{"formula": "Cu2KF5", "sg": "C2/c, monoclinic", "xc": "HSE06 hybrid DFT", "computed E_gap [eV]": 4.6}
{"formula": "BiPt2Pd8", "sg": "C2/m, monoclinic", "xc": "r2SCAN meta-GGA", "stiffness matrix element C11 [GPa]": 252, "stiffness matrix element C12 [GPa]": 163, "stiffness matrix element C13 [GPa]": 127, "stiffness matrix element C22 [GPa]": 214, "stiffness matrix element C23 [GPa]": 173, "stiffness matrix element C33 [GPa]": 251}
{"formula": "MoNaKF6", "sg": "P-31c, trigonal", "xc": "r²SCAN+U", "K 3p orbital occupancy per atom": 6.0, "occupied K 3p band centre relative to the VBM [eV]": -11.54, "Mo 4d orbital occupancy per atom": 3.4, "occupied Mo 4d band centre relative to the VBM [eV]": -3.85, "F 2p orbital occupancy per atom": 5.6, "occupied F 2p band centre relative to the VBM [eV]": -4.09}
{"formula": "FeKS2", "sg": "C2/c, monoclinic", "xc": "r2SCAN meta-GGA", "average spin moment ms per Fe site including the moments it induces [μB]": 4.1}
{"formula": "antiperovskite Mn3IrN", "sg": "Pm-3m", "xc": "r2SCAN meta-GGA", "remark": "metallic, and in good metals electrons carry most of the heat", "Pugh's ductility index (B/G)": 1.65, "compressional wave velocity [km/s]": 5.57, "shear-wave speed cs [km/s]": 3.22, "mean sound velocity vm [km/s]": 3.58, "Debye temperature [K]": 463, "minimum lattice thermal conductivity [W/mK]": 1.3}
{"formula": "Th2Se5", "sg": "Pbcn, orthorhombic", "xc": "r2SCAN meta-GGA", "EFG Vzz (Th) [×10²¹ V/m²]": 13.7, "thorium electric field gradient (EFG) asymmetry parameter": 0.63, "Th quadrupolar coupling constant CQ (absolute value) [MHz]": 1030, "position of the highest-frequency peak in the thorium NQR spectrum [MHz]": 290}
{"formula": "ordered Rb0.5K0.5CoCl4", "sg": "P-1, triclinic", "xc": "r²SCAN+U+rVV10", "ΔE to next VB (same spin) [eV]": 0.03}
{"formula": "IrY3O", "sg": "Cmcm, orthorhombic", "xc": "r2SCAN meta-GGA", "unscreened Drude plasma energy [eV]": 2.40, "minimum unscreened plasma energy over polarizations [eV]": 1.35, "lowest bulk plasmon energy [eV]": 5.71, "solar absorptance of an opaque sample [%]": 51, "T_lum (film thickness 10 nm) [%]": 38, "energy width ΔE of the hyperbolic window [eV]": 0.00}